{"compound": "W2C", "space_group": "P-31m, no. 162", "system": "Be solute, chemical potentials bounded by the elemental phases or spontaneous vacancy formation, competing compounds not considered", "method": "DFT-r2SCAN", "remark": "not checked against measurements", "equilibrium activation energy of diffusion as an interstitial, from its most stable site (W-rich) [eV]": 3.08, "equilibrium activation energy of diffusion as an interstitial, from its most stable site (C-rich) [eV]": 3.12}